Calculations on the (100) face of Hg3STe2 in Cmc21, No. 36 (6.7 Å film) with PET-OMat-S+D3(BJ) (machine-learned potential) yield a γ_surf of 0.26 J/m^2.

With HSE, we obtain for the (10-10) face of Zr2Ni4ZnAl in P-3m1, No. 164 (10.5 Å film) (remark: doubtful: it includes the strain energy of another functional's geometry) a γ_surf of 2.32 J/m^2.

With PET-OMat-S (machine-learned potential), we obtain for the (10-10) face of La3FeGa3Ge2 in P-62m, No. 189 (6.2 Å film) a γ_surf of 0.78 J/m^2.

Calculations on the (110) surface of Ta3MoSi2 in Fmm2 (6.5 Å film) with HSE12s+SOC (remark: doubtful: it includes the strain energy of another functional's geometry) yield a γ_surf of 2.72 J/m^2.